Calculated properties

- Y3Au3Bi4 [I-43d]: HSE06 calculated lowest direct bandgap 0.91 eV, calculated band-gap energy (incl. SOC) 0.54 eV, calculated minimum direct band gap with spin-orbit coupling 0.68 eV
- HgYbO$_2$ [R$\bar{3}$m, No. 166]: r2SCAN bulk resistivity times mean free path along the axis where the product is largest 116 ×10⁻¹⁶ Ω m²
- CuMnSeS [R3m]: r2SCAN average Bader charge of Cu 0.53 e, average Bader charge of Mn 1.20 e, average Bader charge of Se -0.66 e, average Bader charge of S -1.08 e
- Ag2Au7Ge2 [Immm]: r2SCAN germanium 4p occupation number per atom 2.9, mean energy of the filled germanium 4p states measured from the Fermi level -4.38 eV
- Pd$_6$NiV [P4/mmm, No. 123]: r2SCAN volume per atom 14 A^3/atom
- Bi$_2$In$_9$Ba$_3$ [Immm, No. 71]: r2SCAN density of states at the Fermi energy including spin-orbit interaction 0.42 per eV per atom
- C$_3$Se$_2$Cl$_4$ [P2$_1$/m, No. 11]: r2SCAN+rVV10 m$_e$*[010] 1.9 mₑ, effective mass of electrons at an angle of 5° to the normal of the ab plane 1.9 mₑ, electron effective mass m$_e$* at 5° from a 16 mₑ
- Zn$_2$SrAs$_2$ [Pnma, No. 62]: r2SCAN shifted to the HSE06 gap refractive index along the a axis at 589 nm 4.40, RI at 589 nm (along b) 3.65, n$_c$(589 nm) 4.29
- PtY$_3$Si$_3$ [Imm2, No. 44]: r2SCAN volume per atom 21 A^3/atom
- VLiK$_2$O$_4$ [C2/m, No. 12]: r2SCAN m$_e$* 11.00 mₑ
- Tl2Cd2UO6 [C2/m]: r2SCAN formation energy -1.8 eV atom⁻¹
- lithium oxide (Li$_2$O) [Pnma, No. 62]: r2SCAN G 50.4 GPa, E-modulus 125 GPa, Poisson's ratio ν 0.24, ρ 2.19 g/cc, B 79.7 GPa, Ranganathan–Ostoja-Starzewski anisotropy index 1.3 [experimental value: bulk modulus = 188 GPa (anti-cottunite); Li2O (Fm-3m): Young's modulus = 140 GPa (ceramic), density = 2 g/cm³ (293 K)]
- Ga$_5$RuMg [P4/mmm, No. 123]: r2SCAN color coordinate L* 83, redness (a*) -4, CIE 1976 b* coordinate 10, chroma C* 11
- SbClF$_{10}$ [Pbcm, No. 57]: r2SCAN+rVV10 NN Cl–F separation 1.56 Å, NN Sb–F separation 1.88 Å
- Rh$_5$LaAs$_2$ [Immm, No. 71]: r2SCAN As quadrupolar coupling constant C$_Q$ (absolute value) 77.5 MHz, highest ν$_{NQR}$(As) 38.8 MHz
- NiSnF$_6$·6H$_2$O [R$\bar{3}$, No. 148]: r2SCAN+U+rVV10 distance to the convex hull 0.0 meV/atom, ρ 2.53 g/cc, spin-orbit-corrected formation energy per atom -1.570 eV atom⁻¹